Within r²SCAN+SOC, NiAu₄Zn₃ intermetallic (P4/mmm, tetragonal) is found to have an electronic density of states near the Fermi level (within about 0.4 eV) of 0.411 states/eV per atom.
Within HSE06, the (112̄0) surface of NbAu₂Ag intermetallic (R3m, rhombohedral) (7.3 Å film) is found to have an electronic density of states near the Fermi level (within about 0.2 eV) of 0.379 states/eV per atom.